Simulation summary

We ran r²SCAN+U on KCoF4 in P4/mbm and found that its max. atomic moment is 3.10 μB, its μ0M is 0.00 T and its energetic preference for ferromagnetism over the lowest-lying alternative ordering is -79 meV per magnetic atom.
We ran HSE06 on the sodium nickel fluoride NaNiF4 in Cmc2_1 and found that its max. atomic moment is 0.88 μB, its μ0M is 0.16 T and its energetic preference for ferromagnetism over the lowest-lying alternative ordering is 0.0 meV per magnetic atom.
When Fe2OCl2 in I4/mmm is calculated with r²SCAN+U, the max. atomic moment is 3.33 μB, the μ0M is 0.00 T and the energetic preference for ferromagnetism over the lowest-lying alternative ordering is -57 meV per magnetic atom.
When Pb2TiVO6 in Pmm2 is calculated with r²SCAN+U, the max. atomic moment is 0.71 μB, the μ0M is 0.00 T and the energetic preference for ferromagnetism over the lowest-lying alternative ordering is -14 meV per magnetic atom.